Simulation summary

Cd₃Zn₁₂RuSe₁₆ [#121] | r²SCANh | atomic volume 24 Å^3/atom
Na₂CuTaSe₄(001) slab [#70] | r2SCAN | surface energy γ 0.1 J m-2
Tl2SiS3 [P-1] | r²SCAN+rVV10 | crystallographic density Dx 5.71 g/cm³ | decomposition energy (negative if stable) -11 meV/atom | energy of cohesion 3.82 eV atom⁻¹ [experiment: density = 5.62 g/cm³ (triclinic, calculated from lattice parameters, X-ray)]
MgPtIn₄ [#140] | r²SCAN+rVV10 | net magnetization 0.0 μB/atom
NbSe₂Cl₂ [#2], Hf_Nb | r²SCAN+rVV10, against HSE06's band edges | depth of the donor charge transition level from the CBM 1.58 eV | acceptor CTL w.r.t. VBM 1.58 eV | ionisation energy of the defect's deepest level with respect to the closer band edge 0.29 eV
RbCaH₃ [#221] | r²SCAN+rVV10 | theoretical band gap 3.7 eV
ScCo2Ni2InSn2 [P-4m2], (100) surface, slab: large | r2SCAN | energy of sulfur adsorption with the regularized-restored SCAN (r²SCAN) functional -3.28 eV
NdSbSe [Pnma], (100) surface | r2SCAN (remark: on (100), N next to Nd, H to Se) | dissociation barrier of adsorbed NH₃ (r2SCAN) 2.14 eV | r2SCAN E_act for surface dissociation of NH₃ (gas-phase initial state) 1.12 eV | adsorption energy ΔE_ads of NH₃ dissociated into neighboring fragments, calculated with r2SCAN 1.09 eV | ETS(NH₃ dissociation, r²SCAN) 1.123 eV